Relaxed structures from a DFT study of these cases:
- HfCl4 adsorbed on a full inhibitor layer of phenol (bound by phenol → C6H5O* + ½ H2; 4.7 per nm²) on bare Cu(111)
- the reaction [C6H5O]* + HfCl4 → Cl* + [C6H5O]HfCl3 at a full inhibitor layer of phenol (bound by phenol → C6H5O* + ½ H2; 4.7 per nm²) on bare Cu(111)
- HfCl4 adsorbed on a full inhibitor layer of phenol (bound by phenol → C6H5O* + ½ H2; 4.7 per nm²), less one molecule per cell, on bare Cu(111)
- the reaction HfCl4 → HfCl3* + Cl* at a full inhibitor layer of phenol (bound by phenol → C6H5O* + ½ H2; 4.7 per nm²), less one molecule per cell, on bare Cu(111)
- the reaction [C6H5O]* + HfCl4 → Cl* + [C6H5O]HfCl3 at a full inhibitor layer of phenol (bound by phenol → C6H5O* + ½ H2; 4.7 per nm²), less one molecule per cell, on bare Cu(111)

They can include metastable forms and reference structures, such as a clean host or a free molecule. Learned potentials proposed many of the starting structures, and made any amorphous part.

A slab (C42Cl4Cu108H35HfO7), relaxed in r2SCAN+rVV10 with the first 54 atoms held:
197
Lattice="13.0813 0 0 -6.5407 11.3288 0 0 0 30" pbc="T T F"
Cu 2.907 0 6
Cu 7.267 0 6
Cu 11.628 0 6
Cu 0.727 1.259 6
Cu 5.087 1.259 6
Cu 9.448 1.259 6
Cu -1.454 2.518 6
Cu 2.907 2.518 6
Cu 7.267 2.518 6
Cu 0.727 3.776 6
Cu 5.087 3.776 6
Cu 9.448 3.776 6
Cu -1.454 5.035 6
Cu 2.907 5.035 6
Cu 7.267 5.035 6
Cu -3.634 6.294 6
Cu 0.727 6.294 6
Cu 5.087 6.294 6
Cu -1.454 7.553 6
Cu 2.907 7.553 6
Cu 7.267 7.553 6
Cu -3.634 8.811 6
Cu 0.727 8.811 6
Cu 5.087 8.811 6
Cu -5.814 10.07 6
Cu -1.453 10.07 6
Cu 2.907 10.07 6
Cu 1.454 0 8.056
Cu 5.814 0 8.056
Cu 10.174 0 8.056
Cu -0.727 1.259 8.056
Cu 3.634 1.259 8.056
Cu 7.994 1.259 8.056
Cu 1.454 2.518 8.056
Cu 5.814 2.518 8.056
Cu 10.174 2.518 8.056
Cu -0.727 3.776 8.056
Cu 3.634 3.776 8.056
Cu 7.994 3.776 8.056
Cu -2.907 5.035 8.056
Cu 1.454 5.035 8.056
Cu 5.814 5.035 8.056
Cu -0.727 6.294 8.056
Cu 3.634 6.294 8.056
Cu 7.994 6.294 8.056
Cu -2.907 7.553 8.056
Cu 1.454 7.553 8.056
Cu 5.814 7.553 8.056
Cu -5.087 8.811 8.056
Cu -0.727 8.811 8.056
Cu 3.634 8.811 8.056
Cu -2.907 10.07 8.056
Cu 1.454 10.07 8.056
Cu 5.814 10.07 8.056
Cu 2.194 1.248 10.108
Cu 6.523 1.236 10.076
Cu 10.889 1.235 10.084
Cu -0.017 2.51 10.089
Cu 4.359 2.505 10.124
Cu 8.724 2.496 10.097
Cu 2.173 3.769 10.094
Cu 6.517 3.77 10.11
Cu 10.89 3.753 10.092
Cu -0.007 5.022 10.085
Cu 4.354 5.027 10.109
Cu 8.703 5.025 10.089
Cu -2.185 6.286 10.099
Cu 2.175 6.282 10.139
Cu 6.536 6.284 10.087
Cu -0.02 7.525 10.1
Cu 4.358 7.543 10.113
Cu 8.714 7.548 10.132
Cu -2.189 8.805 10.145
Cu 2.183 8.8 10.078
Cu 6.536 8.797 10.143
Cu -4.363 10.055 10.091
Cu -0.014 10.061 10.086
Cu 4.353 10.055 10.099
Cu -2.193 11.311 10.118
Cu 2.171 11.32 10.141
Cu 6.534 11.3 10.094
Cu 2.908 0.022 12.146
Cu 0.717 1.261 12.07
Cu 5.077 1.269 12.135
Cu 7.265 2.502 12.077
Cu 11.638 2.491 12.119
Cu 0.686 3.745 12.112
Cu 9.427 3.751 12.1
Cu -1.466 5.007 12.082
Cu 7.266 4.957 12.132
Cu 2.882 5.061 12.141
Cu -3.626 6.294 12.111
Cu 5.066 6.292 12.12
Cu 0.717 8.774 12.051
Cu 2.875 10.096 12.121
Cu 0.767 11.312 12.139
Cu 5.118 11.319 12.11
Cu 9.403 1.262 12.181
Cu 2.85 2.475 12.151
Cu 5.114 3.744 12.17
Cu 0.699 6.274 12.15
Cu -1.451 7.535 12.191
Cu 2.861 7.508 12.153
Cu 7.279 7.557 12.166
Cu -3.629 8.78 12.191
Cu 5.125 8.831 12.163
Cu -1.455 10.011 12.155
Cu 7.245 10.073 12.167
O 5.862 0.005 13.549
O 6.596 6.22 13.544
O 3.567 8.819 13.528
O 3.515 3.756 13.574
O -4.39 10.166 13.617
O 10.765 1.381 13.686
Cl 9.789 4.941 14.211
Cl 0.338 5.032 14.342
H 5.135 2.224 14.63
H 2.253 1.777 14.715
Cl -1.334 7.785 14.669
H 6.425 10.849 14.712
C 6.034 0.304 14.866
C 10.734 1.929 14.905
H -0.241 2.342 14.921
C 3.197 3.696 14.898
C 6.554 6.241 14.906
H 2.237 7.017 14.86
C 3.295 8.88 14.86
H 6.049 8.319 14.965
C -4.592 10.332 14.952
H 7.048 4.161 15.123
H 4.24 10.777 15.118
H 8.638 1.555 15.238
C 5.575 1.531 15.338
C 2.511 2.588 15.393
H 4.091 5.587 15.37
H 0.499 9.796 15.372
C -5.856 10.682 15.429
C -1.176 2.456 15.456
C 2.587 7.848 15.464
H -2.555 9.929 15.476
C 9.539 2.012 15.639
C 6.799 5.082 15.642
C 6.224 7.427 15.556
C 3.721 9.969 15.616
C 0.104 10.735 15.742
C 3.557 4.73 15.758
Hf -1.574 5.724 15.93
C -3.542 10.155 15.852
C 5.648 1.836 16.688
C 2.195 2.514 16.74
C -1.216 3.154 16.663
C 9.503 2.705 16.837
C 2.357 7.881 16.831
C -6.08 10.78 16.795
C 6.113 7.451 16.938
H 5.236 2.775 17.037
C 6.699 5.126 17.025
C 3.467 10.002 16.98
H 1.682 1.638 17.112
H -0.28 3.495 17.1
C 3.234 4.649 17.106
Cl -3.377 6.603 17.142
C 0.185 11.057 17.092
C -3.778 10.25 17.216
H 6.012 11.04 17.152
H 1.83 7.059 17.291
H 8.566 2.773 17.374
C 10.653 3.312 17.351
O -0.408 6.057 17.417
H 5.842 8.376 17.43
C 6.218 0.931 17.575
C 2.558 3.541 17.605
H 6.889 4.228 17.6
C 2.803 8.949 17.6
H 3.775 10.867 17.558
C 6.348 6.3 17.679
C -5.05 10.542 17.698
H 3.535 5.454 17.766
H 0.653 10.354 17.768
H -1.086 8.508 17.943
H -2.957 10.093 17.905
H 10.624 3.831 18.301
H 6.269 1.159 18.634
C -0.213 6.669 18.604
H 2.336 3.464 18.663
H 2.611 8.967 18.667
H 6.272 6.32 18.76
C -0.614 7.994 18.771
H -5.231 10.604 18.764
H 0.725 4.959 19.484
C 0.414 5.984 19.643
C -0.386 8.628 19.983
H -0.696 9.659 20.108
C 0.636 6.632 20.851
C 0.239 7.953 21.027
H 1.126 6.101 21.658
H 0.417 8.454 21.971

A slab (C42Cl4Cu108H35HfO7), relaxed in r2SCAN+rVV10 with the first 54 atoms held:
197
Lattice="13.0813 0 0 -6.5407 11.3288 0 0 0 30" pbc="T T F"
Cu 2.907 0 6
Cu 7.267 0 6
Cu 11.628 0 6
Cu 0.727 1.259 6
Cu 5.087 1.259 6
Cu 9.448 1.259 6
Cu -1.454 2.518 6
Cu 2.907 2.518 6
Cu 7.267 2.518 6
Cu 0.727 3.776 6
Cu 5.087 3.776 6
Cu 9.448 3.776 6
Cu -1.454 5.035 6
Cu 2.907 5.035 6
Cu 7.267 5.035 6
Cu -3.634 6.294 6
Cu 0.727 6.294 6
Cu 5.087 6.294 6
Cu -1.454 7.553 6
Cu 2.907 7.553 6
Cu 7.267 7.553 6
Cu -3.634 8.811 6
Cu 0.727 8.811 6
Cu 5.087 8.811 6
Cu -5.814 10.07 6
Cu -1.453 10.07 6
Cu 2.907 10.07 6
Cu 1.454 0 8.056
Cu 5.814 0 8.056
Cu 10.174 0 8.056
Cu -0.727 1.259 8.056
Cu 3.634 1.259 8.056
Cu 7.994 1.259 8.056
Cu 1.454 2.518 8.056
Cu 5.814 2.518 8.056
Cu 10.174 2.518 8.056
Cu -0.727 3.776 8.056
Cu 3.634 3.776 8.056
Cu 7.994 3.776 8.056
Cu -2.907 5.035 8.056
Cu 1.454 5.035 8.056
Cu 5.814 5.035 8.056
Cu -0.727 6.294 8.056
Cu 3.634 6.294 8.056
Cu 7.994 6.294 8.056
Cu -2.907 7.553 8.056
Cu 1.454 7.553 8.056
Cu 5.814 7.553 8.056
Cu -5.087 8.811 8.056
Cu -0.727 8.811 8.056
Cu 3.634 8.811 8.056
Cu -2.907 10.07 8.056
Cu 1.454 10.07 8.056
Cu 5.814 10.07 8.056
Cu 4.336 0.003 10.104
Cu 2.167 1.244 10.133
Cu 6.528 1.247 10.088
Cu 10.9 1.267 10.083
Cu -0.008 2.506 10.081
Cu 4.353 2.502 10.111
Cu 8.697 2.509 10.082
Cu -2.165 3.776 10.13
Cu 2.17 3.759 10.103
Cu 6.53 3.765 10.149
Cu -0.005 5.026 10.11
Cu 4.348 5.004 10.078
Cu 8.715 5.034 10.089
Cu -2.187 6.27 10.131
Cu 6.549 6.282 10.084
Cu -0.008 7.536 10.077
Cu 4.348 7.546 10.078
Cu 8.72 7.545 10.118
Cu -2.197 8.783 10.114
Cu 2.188 8.797 10.105
Cu 6.533 8.798 10.134
Cu -4.368 10.05 10.087
Cu -0.003 10.07 10.079
Cu 4.339 10.05 10.086
Cu 2.174 11.302 10.124
Cu 6.54 11.311 10.099
Cu 2.178 6.288 10.163
Cu 5.079 6.277 12.031
Cu 0.687 1.23 12.13
Cu 5.043 1.205 12.144
Cu 9.458 1.25 12.097
Cu 9.45 3.741 12.097
Cu 0.717 3.78 12.1
Cu -3.609 6.279 12.141
Cu -1.467 7.596 12.143
Cu 7.239 7.558 12.142
Cu 0.719 8.827 12.066
Cu 5.117 8.796 12.124
Cu -1.444 10.05 12.072
Cu 5.055 11.321 12.066
Cu 2.872 2.428 12.152
Cu 7.318 2.523 12.157
Cu 11.576 2.486 12.18
Cu 5.108 3.779 12.158
Cu -1.499 4.984 12.21
Cu 7.24 4.971 12.154
Cu 2.886 5.053 12.158
Cu 0.752 6.294 12.152
Cu 2.885 7.513 12.189
Cu -3.609 8.793 12.168
Cu 2.88 10.111 12.204
Cu 7.214 10.07 12.152
Cu -3.63 11.306 12.165
Cu 0.735 11.286 12.151
O 6.519 1.305 13.533
O 3.568 3.694 13.528
O 7.982 6.197 13.567
O -0.711 6.385 13.572
O 3.709 8.804 13.559
O -4.48 10.075 13.614
Cl 0.051 2.576 13.968
H -1.052 8.801 14.462
H 6.394 11.043 14.642
H 5.874 7.832 14.66
H 8.837 1.468 14.76
C -0.377 6.803 14.827
C 6.705 1.207 14.878
C 3.474 3.845 14.883
H 4.385 5.787 14.851
C 8.098 6.073 14.904
C 3.979 8.814 14.897
C -4.666 10.386 14.928
H 6.728 4.421 15.031
H -3.586 7.688 15.045
H 2.51 1.948 15.197
C -0.604 8.13 15.194
H 4.618 0.964 15.263
C 7.987 1.295 15.417
C 5.17 8.262 15.371
H 2.153 9.818 15.401
C -5.886 10.903 15.362
H 0.411 4.9 15.451
C 3.958 5.008 15.477
H -2.688 9.792 15.51
C 7.383 5.084 15.589
C 8.949 6.933 15.598
C 5.604 1.022 15.707
C 2.898 2.846 15.666
Cl 10.516 3.871 15.708
C 0.216 5.926 15.739
C 3.075 9.393 15.782
C -3.638 10.184 15.85
C -0.255 8.584 16.46
C 5.453 8.288 16.728
H -0.422 9.624 16.72
C -6.074 11.222 16.698
C 8.16 1.167 16.787
C 3.89 5.161 16.854
H 12.599 0.309 17.015
C 2.835 3.01 17.043
C 7.533 4.949 16.956
C 0.558 6.39 17.004
C 9.093 6.804 16.967
C 5.787 0.926 17.079
H 6.39 7.872 17.082
C 3.368 9.414 17.14
H 9.161 1.218 17.196
C -3.849 10.467 17.193
H 4.262 6.074 17.301
C 0.323 7.712 17.372
H 6.978 4.177 17.479
H -3.347 7.493 17.505
C 7.065 0.977 17.626
H 2.386 2.228 17.642
C 3.336 4.159 17.644
C 4.551 8.862 17.619
C -5.063 10.993 17.625
H 4.922 0.812 17.721
H 1.02 5.705 17.703
C 8.4 5.798 17.659
H 2.66 9.873 17.823
H -3.054 10.271 17.904
Hf -2.361 4.324 18.022
Cl -0.378 3.121 18.344
H 0.59 8.055 18.364
H 7.206 0.878 18.695
H 3.278 4.284 18.719
H 8.424 5.772 18.745
H 4.777 8.88 18.679
H -5.219 11.227 18.671
O 9.595 3.173 19.015
H 10.73 0.82 19.087
Cl -1.904 6.123 19.489
C 9.911 0.946 19.785
C 9.25 2.171 19.853
H 3.47 10.282 20.558
C 2.962 11.238 20.614
C 8.206 2.367 20.753
H 7.71 3.33 20.785
C 8.45 0.087 21.506
C 7.812 1.321 21.577
H 1.593 10.601 22.145
H 6.996 1.471 22.274

A slab (C36ClCu108H30O6), relaxed in r2SCAN+rVV10 with the first 54 atoms held:
181
Lattice="13.0813 0 0 -6.5407 11.3288 0 0 0 30" pbc="T T F"
Cu 2.907 0 6
Cu 7.267 0 6
Cu 11.628 0 6
Cu 0.727 1.259 6
Cu 5.087 1.259 6
Cu 9.448 1.259 6
Cu -1.454 2.518 6
Cu 2.907 2.518 6
Cu 7.267 2.518 6
Cu 0.727 3.776 6
Cu 5.087 3.776 6
Cu 9.448 3.776 6
Cu -1.454 5.035 6
Cu 2.907 5.035 6
Cu 7.267 5.035 6
Cu -3.634 6.294 6
Cu 0.727 6.294 6
Cu 5.087 6.294 6
Cu -1.454 7.553 6
Cu 2.907 7.553 6
Cu 7.267 7.553 6
Cu -3.634 8.811 6
Cu 0.727 8.811 6
Cu 5.087 8.811 6
Cu -5.814 10.07 6
Cu -1.453 10.07 6
Cu 2.907 10.07 6
Cu 1.454 0 8.056
Cu 5.814 0 8.056
Cu 10.174 0 8.056
Cu -0.727 1.259 8.056
Cu 3.634 1.259 8.056
Cu 7.994 1.259 8.056
Cu 1.454 2.518 8.056
Cu 5.814 2.518 8.056
Cu 10.174 2.518 8.056
Cu -0.727 3.776 8.056
Cu 3.634 3.776 8.056
Cu 7.994 3.776 8.056
Cu -2.907 5.035 8.056
Cu 1.454 5.035 8.056
Cu 5.814 5.035 8.056
Cu -0.727 6.294 8.056
Cu 3.634 6.294 8.056
Cu 7.994 6.294 8.056
Cu -2.907 7.553 8.056
Cu 1.454 7.553 8.056
Cu 5.814 7.553 8.056
Cu -5.087 8.811 8.056
Cu -0.727 8.811 8.056
Cu 3.634 8.811 8.056
Cu -2.907 10.07 8.056
Cu 1.454 10.07 8.056
Cu 5.814 10.07 8.056
Cu 4.345 0.002 10.106
Cu 6.524 1.244 10.096
Cu 2.166 1.251 10.139
Cu 10.899 1.258 10.086
Cu -0.012 2.503 10.09
Cu 4.353 2.5 10.12
Cu 8.691 2.503 10.077
Cu -2.171 3.767 10.119
Cu 2.171 3.755 10.108
Cu 6.536 3.765 10.148
Cu -0.005 5.016 10.107
Cu 4.351 5.008 10.072
Cu 8.718 5.035 10.085
Cu -2.19 6.275 10.126
Cu 6.551 6.284 10.089
Cu -0.014 7.524 10.083
Cu 8.716 7.548 10.125
Cu 4.349 7.553 10.089
Cu -2.194 8.781 10.118
Cu 2.181 8.794 10.092
Cu 4.342 10.049 10.087
Cu -4.373 10.051 10.09
Cu -0.003 10.068 10.079
Cu 2.169 11.303 10.113
Cu 6.546 11.313 10.112
Cu 2.173 6.286 10.154
Cu 6.53 8.801 10.159
Cu 5.08 6.286 12.03
Cu 9.456 1.247 12.09
Cu 9.437 3.729 12.084
Cu 0.718 3.759 12.11
Cu 5.12 3.778 12.141
Cu 2.888 5.051 12.137
Cu -3.614 6.276 12.142
Cu 0.706 8.811 12.06
Cu -1.437 10.047 12.083
Cu -3.626 11.325 12.137
Cu 5.06 11.321 12.078
Cu 0.691 1.236 12.159
Cu 5.064 1.215 12.174
Cu 2.885 2.442 12.18
Cu 7.298 2.509 12.166
Cu 11.573 2.48 12.186
Cu -1.519 4.962 12.163
Cu 7.251 4.965 12.156
Cu 0.758 6.277 12.157
Cu 2.867 7.506 12.171
Cu -1.468 7.593 12.178
Cu 7.228 7.578 12.169
Cu -3.601 8.798 12.159
Cu 5.11 8.812 12.174
Cu 2.877 10.104 12.152
Cu 7.21 10.089 12.196
Cu 0.728 11.271 12.152
O 3.636 3.777 13.534
O -0.729 6.245 13.518
O 7.945 6.257 13.534
O 3.605 8.784 13.546
O 6.638 1.22 13.592
O -4.36 10.044 13.6
Cl 0.018 2.578 14.023
H 9.042 0.519 14.414
H 4.888 5.851 14.53
H -2.023 9.729 14.734
C 7.066 1.233 14.887
C 3.732 4.068 14.862
H 8.351 4.069 14.938
C 7.963 6.183 14.896
C -0.704 6.276 14.884
C 3.605 8.882 14.903
C -4.054 10.408 14.873
H 1.157 5.213 15.021
H -2.554 7.352 15.023
H 5.621 9.584 14.953
H 1.586 8.185 15.119
H 7.576 8.273 15.121
C 8.37 0.848 15.207
C 4.433 5.201 15.277
H -6.005 11.211 15.269
C -2.773 10.181 15.378
H 2.598 2.348 15.467
C 8.201 4.967 15.532
H 5.189 1.933 15.638
C 0.359 5.696 15.573
C -1.73 6.912 15.576
C 7.758 7.341 15.641
C 2.472 8.537 15.637
C 4.753 9.329 15.553
C -5.025 11.002 15.682
C 3.138 3.228 15.802
C 6.198 1.638 15.895
C 8.797 0.867 16.526
C 4.555 5.486 16.628
C -2.477 10.511 16.692
H 9.807 0.554 16.76
C 8.242 4.921 16.919
H 5.104 6.367 16.935
C 4.771 9.424 16.938
C 1.824 0.002 16.997
C 0.385 5.753 16.96
C -1.687 6.975 16.962
C 7.807 7.285 17.027
C 2.5 8.635 17.021
H -1.479 10.326 17.071
C 6.631 1.65 17.214
C 3.274 3.518 17.154
H 8.424 3.972 17.407
H 5.671 9.769 17.434
C 7.928 1.263 17.538
H 1.22 5.308 17.486
H -2.487 7.48 17.49
C -3.446 11.083 17.51
H 1.067 0.469 17.617
C 3.982 4.64 17.573
H 7.665 8.195 17.599
H 1.617 8.359 17.585
C 8.047 6.075 17.671
C -0.634 6.393 17.659
C 3.646 9.076 17.678
H 2.821 2.854 17.882
H 5.943 1.974 17.988
H 3.331 0.012 18.536
H 8.262 1.272 18.569
H 4.084 4.86 18.629
H -0.606 6.439 18.741
H 8.088 6.032 18.753
H 3.66 9.15 18.759

A molecule (C6Cl3H5HfO), relaxed in r2SCAN+rVV10:
16
C6Cl3H5HfO
O 0.567 1.039 -0.796
C 0.038 0.043 -0.04
C 0.37 -1.278 -0.321
C -0.175 -2.291 0.455
C -1.041 -1.99 1.5
C -1.364 -0.665 1.768
C -0.827 0.36 1.002
H 1.046 -1.493 -1.139
H 0.08 -3.321 0.24
H -1.463 -2.784 2.102
H -2.038 -0.424 2.581
H -1.067 1.398 1.196
Hf 1.262 2.442 -1.833
Cl -0.043 4.327 -1.488
Cl 1.208 1.805 -4.062
Cl 3.447 2.831 -1.166

A slab (C36Cl4Cu108H30HfO6), relaxed in r2SCAN+rVV10 with the first 54 atoms held:
185
Lattice="13.0813 0 0 -6.5407 11.3288 0 0 0 27.5" pbc="T T F"
Cu 2.907 0 6
Cu 7.267 0 6
Cu 11.628 0 6
Cu 0.727 1.259 6
Cu 5.087 1.259 6
Cu 9.448 1.259 6
Cu -1.454 2.518 6
Cu 2.907 2.518 6
Cu 7.267 2.518 6
Cu 0.727 3.776 6
Cu 5.087 3.776 6
Cu 9.448 3.776 6
Cu -1.454 5.035 6
Cu 2.907 5.035 6
Cu 7.267 5.035 6
Cu -3.634 6.294 6
Cu 0.727 6.294 6
Cu 5.087 6.294 6
Cu -1.454 7.553 6
Cu 2.907 7.553 6
Cu 7.267 7.553 6
Cu -3.634 8.811 6
Cu 0.727 8.811 6
Cu 5.087 8.811 6
Cu -5.814 10.07 6
Cu -1.453 10.07 6
Cu 2.907 10.07 6
Cu 1.454 0 8.055
Cu 5.814 0 8.055
Cu 10.174 0 8.055
Cu -0.727 1.259 8.055
Cu 3.634 1.259 8.055
Cu 7.994 1.259 8.055
Cu 1.454 2.518 8.055
Cu 5.814 2.518 8.055
Cu 10.174 2.518 8.055
Cu -0.727 3.776 8.055
Cu 3.634 3.776 8.055
Cu 7.994 3.776 8.055
Cu -2.907 5.035 8.055
Cu 1.454 5.035 8.055
Cu 5.814 5.035 8.055
Cu -0.727 6.294 8.055
Cu 3.634 6.294 8.055
Cu 7.994 6.294 8.055
Cu -2.907 7.553 8.055
Cu 1.454 7.553 8.055
Cu 5.814 7.553 8.055
Cu -5.087 8.811 8.055
Cu -0.727 8.811 8.055
Cu 3.634 8.811 8.055
Cu -2.907 10.07 8.055
Cu 1.454 10.07 8.055
Cu 5.814 10.07 8.055
Cu 4.365 -0.001 10.099
Cu 6.521 1.233 10.108
Cu 10.891 1.239 10.097
Cu 2.185 1.258 10.089
Cu -0.014 2.513 10.108
Cu 4.35 2.504 10.127
Cu 8.714 2.485 10.086
Cu 2.167 3.761 10.109
Cu 6.519 3.778 10.116
Cu 10.907 3.76 10.103
Cu 0.001 5.021 10.09
Cu 4.347 5.015 10.068
Cu 8.712 5.032 10.079
Cu -2.202 6.267 10.129
Cu 2.172 6.301 10.137
Cu 6.552 6.286 10.092
Cu -0.014 7.532 10.089
Cu 8.721 7.543 10.143
Cu 4.341 7.555 10.084
Cu -2.202 8.803 10.105
Cu 2.175 8.813 10.116
Cu 6.534 8.77 10.131
Cu -4.354 10.041 10.084
Cu 0 10.058 10.093
Cu 4.353 10.066 10.116
Cu 2.181 11.315 10.136
Cu 6.524 11.308 10.075
Cu 5.081 6.287 12.029
Cu 0.75 1.215 12.082
Cu 7.253 2.51 12.084
Cu 11.624 2.509 12.142
Cu 9.431 3.754 12.061
Cu 7.238 4.969 12.122
Cu 2.888 5.081 12.091
Cu 0.727 6.296 12.141
Cu -1.495 7.544 12.087
Cu 0.693 8.784 12.095
Cu 5.147 8.804 12.141
Cu -5.804 10.068 12.085
Cu -1.472 10.095 12.107
Cu -3.631 11.327 12.085
Cu 5.139 11.306 12.144
Cu 5.08 1.225 12.215
Cu 9.406 1.293 12.177
Cu 2.852 2.445 12.185
Cu 0.704 3.707 12.156
Cu 5.112 3.764 12.151
Cu -1.497 5.001 12.154
Cu -3.61 6.252 12.185
Cu 2.883 7.523 12.191
Cu 7.241 7.558 12.204
Cu -3.656 8.843 12.204
Cu 2.89 10.079 12.161
Cu 0.713 11.326 12.156
O 3.55 3.834 13.505
O 10.962 1.202 13.599
O -0.041 5.086 13.59
O 7.926 6.136 13.596
O 3.746 8.786 13.584
O -3.602 8.589 14.153
Cl -0.421 8.579 14.309
H -3.954 11.236 14.293
Cl 1.404 11.141 14.367
H 7.944 3.674 14.499
H 0.291 0.962 14.583
H 6.056 9.462 14.596
H 4.998 5.669 14.685
Cl 5.472 1.738 14.83
C 3.48 4.155 14.823
H -2.288 4.427 14.769
C 11.292 1.364 14.909
C -0.333 5.309 14.899
C 7.847 5.78 14.905
C 4.015 8.89 14.915
C -3.289 9.343 15.125
H 1.883 2.784 15.206
C -3.483 10.756 15.151
C -0.464 1.222 15.324
C 7.858 4.433 15.276
C 4.308 5.147 15.345
H 1.562 6.215 15.316
C 5.29 9.259 15.343
C -1.574 4.934 15.414
Hf -0.849 10.753 15.444
H 9.286 1.793 15.516
H 2.029 8.369 15.521
H 7.663 7.793 15.594
C 2.575 3.493 15.65
C 0.592 5.948 15.722
C 10.309 1.674 15.848
C 7.708 6.756 15.893
C 3.019 8.642 15.86
H -2.382 7.728 16.246
C 3.344 0.185 16.294
H 3.149 1.25 16.283
C -2.622 8.785 16.272
C 7.722 4.07 16.608
C -0.136 1.379 16.663
C -1.885 5.202 16.74
C 4.254 5.449 16.697
C 5.563 9.385 16.698
H 7.697 3.018 16.871
H 0.893 1.247 16.978
C 2.541 3.79 17.006
C 0.269 6.226 17.042
H 6.555 9.691 17.014
H 10.229 4.903 17.125
H 4.891 6.231 17.088
C 10.649 1.821 17.184
C 7.596 6.384 17.226
C 3.303 8.771 17.211
C -2.3 9.555 17.372
Cl 0.515 10.84 17.377
C -2.575 10.939 17.398
C 3.387 4.758 17.538
C 11.966 1.676 17.603
H 1.812 3.297 17.64
C 7.598 5.042 17.594
C -0.968 5.854 17.56
C 4.573 9.142 17.641
H 1.003 6.719 17.67
H 9.873 2.058 17.904
H 2.517 8.593 17.936
H 7.472 7.155 17.98
H -1.777 9.095 18.201
H 4.241 0.214 18.251
H -0.855 1.794 18.647
H 7.486 4.757 18.633
H 3.346 4.999 18.593
H -1.213 6.058 18.597
H 4.783 9.254 18.698
